Simulation summary

| Crystal | Symmetry | Theory | Elastic modulus c44 [GPa] | Elastic modulus c55 [GPa] | Elastic modulus c66 [GPa] | Elastic modulus c15 [GPa] | Elastic modulus c25 [GPa] | Elastic modulus c35 [GPa] |
|---|---|---|---|---|---|---|---|---|
| monoclinic UMoO6 (uranyl molybdate) | P21/c | DFT (r2SCAN) | 22.7 | 31.0 | 11.1 | -5.0 | 4.9 | -6.4 |